DFT results

Compound	Symmetry	System	Functional	Remark	Result
Ba3Sn2O7	Cmmm	+1% biaxial strain in the (001) plane	r²SCAN	doubtful: two programs disagree under PBEsol	lattice constant b 22.45 Å
Na3LiH4S4	P1	-	GGA-PBEsol	doubtful	lattice constant b 5.852 Å; lattice constant c 7.924 Å